Formula, System, Method, Remark, Result
Ge (Fd-3m) with N on 1.56% of the Ge sites (6.8×10²⁰ cm⁻³), "periodic array of neutral dopants, at the undoped r2SCAN lattice, no spin-orbit coupling, conduction band edge taken at L", HSE06 on r²SCAN geometries, not checked against measurements; the conduction band edge is ill-defined, energy shift on doping of the lowest component of the split conduction band minimum -1.223 eV; spectral weight carried by the lowest level arising from the conduction-band-edge splitting 8 %; shift of the second-lowest split CBM level upon doping -0.060 eV; spectral weight of the second-lowest level of the split conduction band edge 70 %; 3rd-lowest CBM sublevel shift (doped minus undoped) 0.011 eV; spectral weight of the third-lowest level into which the conduction band edge splits 11 %
P42/mnm SnO₂ with [As_Sn] = 1.1×10²¹ cm⁻³ (4.17% of Sn sites), "without spin-orbit coupling, periodic arrangement of neutral dopant atoms, undoped bulk r2SCAN cell dimensions", TASK on r²SCAN geometries, not checked against measurements, energy shift on doping of the lowest component of the split conduction band minimum -0.388 eV; spectral weight carried by the lowest level arising from the conduction-band-edge splitting 87 %; shift of the second-lowest split CBM level upon doping 1.808 eV; spectral weight of the second-lowest level of the split conduction band edge 10 %
GaAs (F-43m) with O on 3.12% of the As sites (6.9×10²⁰ cm⁻³), "periodic array of neutral dopants, at the undoped r2SCAN lattice, no spin-orbit coupling", HSE06 on r²SCAN geometries, not checked against measurements; its carriers are neither clearly free nor bound; the conduction band edge is ill-defined, energy shift on doping of the lowest component of the split conduction band minimum -1.033 eV; spectral weight carried by the lowest level arising from the conduction-band-edge splitting 38 %; shift of the second-lowest split CBM level upon doping 0.241 eV; spectral weight of the second-lowest level of the split conduction band edge 48 %
GaN (P63mc) with Se on 6.25% of the N sites (2.7×10²¹ cm⁻³), "periodic array of neutral dopants, at the undoped r2SCAN lattice, no spin-orbit coupling", TASK on r²SCAN geometries, not checked against measurements; its carriers are neither clearly free nor bound; the conduction band edge is ill-defined, energy shift on doping of the lowest component of the split conduction band minimum -0.641 eV; spectral weight carried by the lowest level arising from the conduction-band-edge splitting 59 %; shift of the second-lowest split CBM level upon doping 0.969 eV; spectral weight of the second-lowest level of the split conduction band edge 32 %
Ge (Fd-3m) with Bi on 3.12% of the Ge sites (1.4×10²¹ cm⁻³), "periodic array of neutral dopants, at the undoped r2SCAN lattice, no spin-orbit coupling, conduction band edge taken at L", TASK on r²SCAN geometries, not checked against measurements, energy shift on doping of the lowest component of the split conduction band minimum -0.398 eV; spectral weight carried by the lowest level arising from the conduction-band-edge splitting 23 %; shift of the second-lowest split CBM level upon doping -0.071 eV; spectral weight of the second-lowest level of the split conduction band edge 72 %
Si (Fd-3m) with Te on 1.85% of the Si sites (9.2×10²⁰ cm⁻³), "periodic array of neutral dopants, at the undoped r2SCAN lattice, no spin-orbit coupling", HSE06 on r²SCAN geometries, not checked against measurements, energy shift on doping of the lowest component of the split conduction band minimum -0.206 eV; spectral weight carried by the lowest level arising from the conduction-band-edge splitting 83 %; shift of the second-lowest split CBM level upon doping 0.150 eV; spectral weight of the second-lowest level of the split conduction band edge 12 %
GaAs (F-43m) with C on 3.12% of the Ga sites (6.9×10²⁰ cm⁻³), "periodic array of neutral dopants, at the undoped r2SCAN lattice, no spin-orbit coupling", r²SCAN, not checked against measurements; its carriers are neither clearly free nor bound; the conduction band edge is ill-defined, energy shift on doping of the lowest component of the split conduction band minimum -0.715 eV; spectral weight carried by the lowest level arising from the conduction-band-edge splitting 37 %; shift of the second-lowest split CBM level upon doping 0.182 eV; spectral weight of the second-lowest level of the split conduction band edge 55 %
hexagonal 2H-WS₂ (P63/mmc) with S sites 2.08% occupied by Br (7.7×10²⁰ dopants/cm³), "bulk layered compound, periodic impurities in the neutral charge state, lattice vectors from r2SCAN+rVV10 before doping, SOC off", r²SCAN on r²SCAN+rVV10 geometries, not checked against measurements; its carriers are neither clearly free nor bound, energy shift on doping of the lowest component of the split conduction band minimum -0.215 eV; spectral weight carried by the lowest level arising from the conduction-band-edge splitting 30 %; shift of the second-lowest split CBM level upon doping -0.095 eV; spectral weight of the second-lowest level of the split conduction band edge 13 %; 3rd-lowest CBM sublevel shift (doped minus undoped) -0.050 eV; spectral weight of the third-lowest level into which the conduction band edge splits 24 %
3C-SiC (F-43m) containing 1.5×10²¹ cm⁻³ of substitutional Sn_C (3.12% of the C sublattice), "without spin-orbit coupling, periodic arrangement of neutral dopant atoms, undoped bulk r2SCAN cell dimensions", r²SCAN, not checked against measurements, energy shift on doping of the lowest component of the split conduction band minimum -0.306 eV; spectral weight carried by the lowest level arising from the conduction-band-edge splitting 31 %; shift of the second-lowest split CBM level upon doping 0.113 eV; spectral weight of the second-lowest level of the split conduction band edge 65 %
"Al-doped 4H-SiC (P6₃mc, 1.56% of C sites substituted, 7.6×10²⁰ cm⁻³)", "periodic supercell, dopant charge state q = 0, h site next to 4 Si, undoped r2SCAN cell parameters, site point group 3m, SOC not included", r²SCAN, "not checked against measurements; another form is close in energy, and other methods may prefer it", doping-induced energy shift of the lowest sublevel of the split minority-spin conduction band minimum -0.081 eV; minority-spin CB edge spectral weight in the lowest split component 29 %; shift due to doping of the second-lowest minority-spin level arising from the splitting of the conduction band minimum (CBM) 0.032 eV; minority-spin spectral weight of the second-lowest level of the split conduction band edge 66 %
InAs (F-43m) with 6.25% of the In atoms replaced by C (1.1×10²¹ cm⁻³), "ordered neutral dopants, r2SCAN+rVV10 lattice parameters of the pristine host, spin-orbit coupling neglected", TASK on r²SCAN geometries, not checked against measurements; its carriers are neither clearly free nor bound; the conduction band edge is ill-defined, energy shift on doping of the lowest component of the split conduction band minimum -0.803 eV; spectral weight carried by the lowest level arising from the conduction-band-edge splitting 66 %; shift of the second-lowest split CBM level upon doping 1.393 eV; spectral weight of the second-lowest level of the split conduction band edge 30 %
InP (F-43m) with Ge on 6.25% of the In sites (1.2×10²¹ cm⁻³), "periodic array of neutral dopants, at the undoped r2SCAN+rVV10 lattice, no spin-orbit coupling", HSE06 on r²SCAN geometries, not checked against measurements; its carriers are neither clearly free nor bound; the conduction band edge is ill-defined, "ΔE on doping (lowest sublevel of the split CB edge, majority spin) -0.404 eV; spectral weight of the lowest sublevel of the split conduction band edge (majority spin) 79 %; dopant-induced energy shift of the second-lowest level arising from conduction-band-edge splitting in the majority-spin channel 0.872 eV; spectral weight of the second-lowest level into which the conduction band edge splits (majority spin) 19 %"
"SiGe:Bi (F-43m, N_Bi = 7.3×10²⁰ cm⁻³, 3.12% of Si sites)", "non-SOC calculation, ordered alloy host at its undoped r2SCAN lattice constants, periodic neutral impurity array", r²SCAN, not checked against measurements, energy shift on doping of the lowest component of the split conduction band minimum -0.077 eV; spectral weight carried by the lowest level arising from the conduction-band-edge splitting 87 %; shift of the second-lowest split CBM level upon doping 0.075 eV; spectral weight of the second-lowest level of the split conduction band edge 8 %
2H-WSe2 (P63/mmc) with Ta on 12.5% of the W sites (2.0×10²¹ cm⁻³), "bulk layered crystal, periodic array of neutral dopants, at the undoped r2SCAN+rVV10 lattice, no spin-orbit coupling", r²SCAN on r²SCAN+rVV10 geometries, not checked against measurements, energy shift on doping of the lowest component of the split conduction band minimum 0.078 eV; spectral weight carried by the lowest level arising from the conduction-band-edge splitting 79 %; shift of the second-lowest split CBM level upon doping 0.190 eV; spectral weight of the second-lowest level of the split conduction band edge 15 %
thallium-doped germanium (Fd-3m) with a substitutional dopant concentration of 3.4×10²⁰ cm⁻³ (0.781 at.%), "periodic charge-neutral doping, pristine r2SCAN lattice constants, SOC not included, using the L-valley conduction band edge", LAK on r²SCAN geometries, not checked against measurements, energy shift on doping of the lowest component of the split conduction band minimum 0.015 eV; spectral weight carried by the lowest level arising from the conduction-band-edge splitting 86 %; shift of the second-lowest split CBM level upon doping 0.089 eV; spectral weight of the second-lowest level of the split conduction band edge 11 %
4H-SiC (P63mc) with Sn on 6.25% of the Si sites (3.0×10²¹ cm⁻³), "periodic array of neutral dopants, site beside 4 C (hexagonal), at the undoped r2SCAN lattice, site symmetry 3m, no spin-orbit coupling", TASK on r²SCAN geometries, "not checked against measurements; another form is close in energy, and other methods may prefer it", energy shift on doping of the lowest component of the split conduction band minimum -0.080 eV; spectral weight carried by the lowest level arising from the conduction-band-edge splitting 25 %; shift of the second-lowest split CBM level upon doping 0.071 eV; spectral weight of the second-lowest level of the split conduction band edge 53 %; 3rd-lowest CBM sublevel shift (doped minus undoped) 0.308 eV; spectral weight of the third-lowest level into which the conduction band edge splits 10 %